Simulation summary

r2SCAN+U gives hexagonal VGaO3 (P6_3/mmc) a calculated lowest direct bandgap of 1.34 eV.

DFT (r2SCAN) predicts that a hexagonal Mn3LuB2(30-31) slab (P6/mmm) has a surface energy of 2.30 J/m2.